Crystal	Theory	Remark	Energy of the pair of substitutional Ti and a vacancy on Al sites above the most stable state of Ti there [eV]
Ti transport along the Σ7 symmetric tilt grain boundary of fcc Al (boundary plane (321), tilt axis [-111])	RPBE	the same calculation in r2SCAN missed its lab check; metastable, as the host can rebuild around the defect	0.36